DFT results

Q: What does rev-vdW-DF2 give for the reaction RuCl2(CO)3(g) + 1/2 N2H4(g) → Ru(s) + 3 CO(g) + 1/2 N2(g) + 2 HCl(g) (remark: this method missed its lab check, putting depositions too far uphill)?
A: The electronic energy of reaction is 2.12 eV, the Δ_rG at 200 °C, p_i = 1 bar for every gas is -0.87 eV, the Δ_rG at 300 °C, p_i = 1 bar for every gas is -1.41 eV and the Δ_rG at 400 °C, p_i = 1 bar for every gas is -1.94 eV.

Task: estimate the scalar-relativistic Hartree-Fock result for a pair of neutral Y and Pt atoms in vacuum (lowest electronic state found, relative to the separate atoms) (remark: not checked against measurements; lacks spin-orbit coupling, which matters here).
Answer: interaction energy at a separation of 1.8 Å 3.462 eV and interaction energy at a separation of 2 Å -0.206 eV

Task: estimate the r²SCAN+rVV10 result for F₂/Ti(0001), clean surface (coverage 0.84 per nm², reacted: split into 2 × F (on Ti), 1 F-F bond opened) (remark: this method missed its lab check; the slab's magnetism is unchecked; the slab's magnetism is probably much exaggerated).
Answer: ΔE_ads, reactive, from the gas phase (exothermic < 0) -11.49 eV

Task: estimate the r²SCAN + Boltzmann transport with a constant mean free path result for K₂Ni₁₂As₇ [P6̄] (r2SCAN structure) (remark: not checked against measurements).
Answer: orbital MR (B ⊥ I, Bλ = 100 T nm, three-axis average) 2.5 %, orbital MR (B ⊥ I, Bλ = 1000 T nm, three-axis average) 78 %, ordinary (orbital) longitudinal magnetoresistance averaged over three axes at a field–mean-free-path product of 100 T nm 1.3 % and ordinary (orbital) longitudinal magnetoresistance averaged over three axes at a field–mean-free-path product of 1000 T nm 26 %

Q: What does HSE06 on r²SCAN geometries give for an O atom (neighbours Ga at 1.81 Å (which has 4 O), Zn at 1.94 Å (5 O), Zn at 1.99 Å (3 O); 2.85 Å from the defect) at an O vacancy (charge 0; the missing O was bonded to 1 In, 1 Ga and 1 Zn; nearest metals In at 1.7 Å, Zn at 2.0 Å, Ga at 2.1 Å, Zn at 2.8 Å and Ga at 3.1 Å) in amorphous InGaZnO₄ generated with a cooling rate of 3 K/ps (remark: such values missed their lab check; a learned potential made the glass; it may ionize in a larger cell)?
A: The C_Q(¹⁷O) is 4.82 MHz and the quadrupolar asymmetry parameter η_Q is 0.60.

Task: estimate the r²SCAN on HSE06 geometries result for Au on Hf's site in monoclinic HfO2 [P21/c] (charge -2, spin 1/2, about C1 symmetry, nucleus: O with 2 Hf at 1.98 to 2.10 Å and 1 Au at 2.06 Å, 2.06 Å from the atom with the most spin).
Answer: ¹⁷O C_Q -3.97 MHz and N↑ − N↓ in the atom's Voronoi cell 0.096 electrons

Task: estimate the r²SCAN+rVV10 result for single Ir atom on freestanding pristine monolayer 1T-PtSe₂ (remark: this method missed its lab check; may not be converged).
Answer: transition-state energy relative to the isolated atom, for passage through the sheet -2.78 eV and saddle-point energy for Ir permeation through the sheet, relative to bulk Ir 4.81 eV

Q: What does r²SCAN give for the Pd adatom on Pd/Si-terminated Fe2P-type Pd2Si(10-10) (ideal cut, lowest-energy termination) (remark: this method missed its lab check on pure metals' adatoms; the crystal distorts easily, so it may depend on the cell)?
A: The E_m (∥ [001]) is 0.67 eV and the effective diffusion barrier along [001], formation energy plus migration barrier, stoichiometric crystal at 300 °C is 0.96 eV.

Task: estimate the ωB97M-V/SMD//B3LYP-D4 with 12 explicit outer waters result for the reaction [Ni(H₂O)₆]²⁺ + C₂H₃O₃⁻ ⇌ [Ni(C₂H₃O₃)(H₂O)₄]⁺ + 2 H₂O in aqueous solution (ligand, in any protonation state: glycolate) (remark: this method missed its lab check; the method's mean absolute error on like measurements is 1.8 log units).
Answer: log10 of the complex formation constant at 25 °C 7.2 and standard Gibbs free energy of reaction at 25 °C -41.3 kJ/mol

Q: What does HSE give for a vacancy of O next to interstitial H in beta-Ga2O3 [C2/m] (on the O site with 4 Ga neighbours at a mean 2.01 Å, net spin 0 μB at charge +3 and 1 μB at charge +2, in a metastable form at charge +2) (remark: one charge is never the lowest (negative U); the pair isn't bound at some charges; the host also self-traps holes; from an extrapolated curve; such barriers missed their lab check, and real ones can be far lower)?
A: The Marcus activation energy for hole capture by the defect in charge state +2 is 1.68 eV.

Q: What does r²SCAN+rVV10 give for B_1 on Ir(111)?
A: The shortest interatomic distance to Ir at the top of the lowest hopping barrier is 1.93 Å, the saddle-point height over the outermost atom of the clean surface, lowest-energy hopping path is 1.31 Å, the Bader charge in the transition state (TS) of the easiest hop is 0.62 e and the adatom spin moment magnitude (Hirshfeld) at the lowest-barrier hopping saddle point is 0.00 μ_B.

Task: estimate the r²SCAN+rVV10 result for a 5-layer stack of BN in Ab Ba Cb Ba Ab stacking (sites lettered from the bottom, anions in capitals) (remark: not checked against measurements).
Answer: E_VBM − E_vac (top-side vacuum, k at 0.95 of Γ→K) -6.019 eV, fraction of the VBM state localized on layer 1 from the bottom 2 %, fraction of the VBM state localized on layer 2 from the bottom 9 %, fraction of the VBM state localized on layer 3 from the bottom 77 %, fraction of the VBM state localized on layer 4 from the bottom 9 % and fraction of the VBM state localized on layer 5 from the bottom 2 %